First-principles data

compound & space group & functional & result \\
\hline
MgHfWO$_6$ & P4$_2$nm & r2SCAN & one-dimensional rms displacement of Mg atoms at 0 K 0.051 Å; one-dimensional rms displacement of Hf atoms at 0 K 0.030 Å; one-dimensional rms displacement of W atoms at 0 K 0.027 Å; one-dimensional rms displacement of O atoms at 0 K 0.054 Å \\
CaInF5 & C2/c & r2SCAN & one-dimensional rms displacement of Ca atoms at 0 K 0.049 Å; one-dimensional rms displacement of In atoms at 0 K 0.035 Å; one-dimensional rms displacement of F atoms at 0 K 0.075 Å \\
PbMn(SO$_4$)$_2$ & P4$_3$2$_1$2 & r2SCAN+U & one-dimensional rms displacement of Pb atoms at 0 K 0.038 Å; one-dimensional rms displacement of Mn atoms at 0 K 0.047 Å; one-dimensional rms displacement of S atoms at 0 K 0.044 Å; one-dimensional rms displacement of O atoms at 0 K 0.067 Å \\
SrNb$_2$O$_6$ (strontium metaniobate) & P2$_1$/c & r2SCAN & one-dimensional rms displacement of Sr atoms at 0 K 0.040 Å; one-dimensional rms displacement of Nb atoms at 0 K 0.032 Å; one-dimensional rms displacement of O atoms at 0 K 0.056 Å \\
Pb$_2$CdI$_6$ & P$\bar{3}$1m & r2SCAN+rVV10 & one-dimensional rms displacement of Pb atoms at 0 K 0.044 Å; one-dimensional rms displacement of Cd atoms at 0 K 0.053 Å; one-dimensional rms displacement of I atoms at 0 K 0.049 Å \\
C36 HfZn$_2$ & P6$_3$/mmc & r2SCAN & one-dimensional rms displacement of Hf atoms at 0 K 0.031 Å; one-dimensional rms displacement of Zn atoms at 0 K 0.043 Å \\
Cu13Ge3WS16 & P-43n & r2SCAN & one-dimensional rms displacement of Cu atoms at 0 K 0.051 Å; one-dimensional rms displacement of Ge atoms at 0 K 0.040 Å; one-dimensional rms displacement of W atoms at 0 K 0.029 Å; one-dimensional rms displacement of S atoms at 0 K 0.049 Å \\
Sc2GeS4 & Pnma & r2SCAN & one-dimensional rms displacement of Sc atoms at 0 K 0.048 Å; one-dimensional rms displacement of Ge atoms at 0 K 0.056 Å; one-dimensional rms displacement of S atoms at 0 K 0.053 Å \\
YbPdGa2 & Cmcm & r2SCAN & one-dimensional rms displacement of Yb atoms at 0 K 0.037 Å; one-dimensional rms displacement of Pd atoms at 0 K 0.040 Å; one-dimensional rms displacement of Ga atoms at 0 K 0.045 Å \\
BaMnSe$_2$ & P2$_1$/c & r2SCAN+rVV10 & one-dimensional rms displacement of Ba atoms at 0 K 0.041 Å; one-dimensional rms displacement of Mn atoms at 0 K 0.052 Å; one-dimensional rms displacement of Se atoms at 0 K 0.047 Å \\
ScAlCO & P6$_3$mc & r2SCAN & one-dimensional rms displacement of Sc atoms at 0 K 0.040 Å; one-dimensional rms displacement of Al atoms at 0 K 0.043 Å; one-dimensional rms displacement of C atoms at 0 K 0.051 Å; one-dimensional rms displacement of O atoms at 0 K 0.052 Å \\
CsLaS$_2$ & R$\bar{3}$m & r2SCAN+rVV10 & one-dimensional rms displacement of Cs atoms at 0 K 0.048 Å; one-dimensional rms displacement of La atoms at 0 K 0.037 Å; one-dimensional rms displacement of S atoms at 0 K 0.055 Å \\